Compound; Case; Theory; Remark; ΔE_seg of the lowest-energy segregation site vs. the most stable bulk Mo site (negative = favourable) [eV]
Sn impurity in a Σ13 [-111](431) symmetric tilt boundary of BCC Mo; 0.99 solute atoms per nm²; r²SCAN; this method missed its lab check; -0.74